r²SCAN run on Be10S13Zn3 (P63, No. 173) finished: formation energy = -1.15 eV per atom
r²SCAN run on half-Heusler NiSbZn finished: formation energy = -0.24 eV per atom
r²SCAN run on Mg6Cu16Si7 (Fm-3m) finished: formation energy = -0.19 eV per atom
r²SCAN run on Nd2OSc2SiSn (C2/m, No. 12) finished: formation energy = -1.56 eV per atom
r²SCAN+U run on NaO28STi7V7 (P1, No. 1) finished: formation energy = -2.71 eV per atom
r²SCAN run on FeCoPd10 (P3m1) finished: formation energy = -0.05 eV per atom
r²SCAN+rVV10 run on Ag10Te (P-3, No. 147) finished: formation energy = 0.01 eV per atom
r²SCAN run on AlB8Ti5 (P63/mmc, No. 194) finished: formation energy = -1.01 eV per atom
HSEsol run on MgO5Si2 (Ima2, No. 46) finished: formation energy = -2.96 eV per atom
r²SCAN run on Sb4Sc5Se (Immm, No. 71) finished: formation energy = -1.26 eV per atom
r²SCAN run on dysprosium pyrogermanate (Dy2Ge2O7) (Fd-3m, No. 227) finished: formation energy = -2.87 eV per atom
r²SCAN run on Er2K3RhS6 (C2/m, No. 12) finished: formation energy = -1.70 eV per atom
r²SCAN+rVV10 run on LiGeSiN3 (Cc) finished: formation energy = -0.88 eV per atom
r²SCAN+rVV10 run on AlCsGePd2 (P4/nmm, No. 129) finished: formation energy = -0.54 eV per atom
BEEF-vdW run on ErZrNi (Pnma) finished: formation energy = -0.33 eV per atom
r²SCAN run on NSc3Zr (R3m, No. 160) finished: formation energy = -0.84 eV per atom